r2SCAN meta-GGA run on Li2S (P63/mmc), (10-10) surface finished: ionization energy = 4.0 eV
r2SCAN meta-GGA run on Ba4S3Cl (No. 65) finished: magnetic moment = 0.0 μB per atom
PBEsol+DMFT at 600 K with a fixed double counting, paramagnetic run on Dy2OsGa3 (No. 194) (remark: 4f levels left out; 4f moments left out) finished: paramagnet's gap by DMFT = 0.0 eV, mass enhancement by DMFT = 1.03, electronic heat capacity coefficient γ by DMFT, per formula unit = 6.1 mJ/(mol K²), instantaneous local moment by DMFT = 1.528 μB, lasting local moment by DMFT = 0.00 μB
r2SCAN meta-GGA run on NiTa3S6 (No. 182), (0001) facet finished: work function = 4.8 eV
r2SCAN+rVV10 run on ZnSnSbP (No. 9) (remark: the crystal is unstable) finished: energy to give off solid Zn = 0.11 eV per Zn atom
r2SCAN+rVV10 run on CdZn2O3 (Imm2) finished: magnetic moment = 0.0 μB per atom
r2SCAN meta-GGA run on anhydrous zinc sulfate (No. 82) finished: formation energy = -1.6 eV per atom; vs experimental value: ZnSO4 (phase not stated): formation enthalpy = -982.8 kJ/mol (298 K, anhydrous)
HSE06 hybrid DFT run on YbTaO4 (P2/c) finished: calculated least direct gap = 4.61 eV
r2SCAN meta-GGA run on Tb4CdS2 (No. 63) finished: formation energy = -1.4 eV per atom
HSE06 hybrid DFT run on Cu2BeI4 (No. 121) finished: calculated band gap = 3.8 eV
r2SCAN+rVV10 run on In2SiTe (No. 122) finished: bulk modulus = 48 GPa
derived from the RPA on the spins' coupling (on r2SCAN+U's orbitals) run on NiAsO3 (P1) finished: lead of the best antiparallel order over parallel spins by the RPA = 6 meV per magnetic atom
r2SCAN meta-GGA run on Ru2FeSn (No. 225) finished: density = 10.58 g/cm³, energy above competing phases = -41 meV/atom, cohesive energy = 5.23 eV/atom, states at Fermi level = 0.47 per eV per atom
r2SCAN meta-GGA run on Zr3SiO8 (No. 121) finished: formation energy = -3.5 eV per atom
r2SCAN meta-GGA run on K2NiF4-type potassium tetrafluorocobaltate(II) (No. 139), (001) facet finished: surface energy = 0.2 J/m²
r2SCAN meta-GGA run on Sc5Ru4Pb (No. 166), (0001) facet finished: surface energy = 1.2 J/m²
PBEsol against the same mixture relaxed again run on rock salt thorium monosulphide, compare: mixture finished: energy in PBEsol above the mixture of its competing phases = -174 meV per atom
r2SCAN meta-GGA run on YScS2 (No. 166), (10-14) facet finished: work function = 2.5 eV
r2SCAN meta-GGA run on Mn3Pd7 (C2/m) finished: volume = 15 Å³ per atom
r2SCAN meta-GGA run on CaCoSi2 (No. 11), (100) facet, spin-unpolarized finished: work function = 2.5 eV
r2SCAN+rVV10 run on LiIO4·3H2O (No. 186) finished: magnetic moment = 0.0 μB per atom
diffusion Monte Carlo on cohesion (with LDA's fixed nodes) run on ScSbTe3 (No. 160) finished: cohesive energy by diffusion Monte Carlo = 3.531 eV per atom
HSE06 hybrid DFT run on zinc-blende CuCl (F-43m) finished: calculated band gap = 2.4 eV; vs experimental value: band gap = 3.4 eV (sphalerite, 4.2 K, direct)
r2SCAN+rVV10 run on K2Mg3S4 (No. 13) finished: magnetic moment = 0.0 μB per atom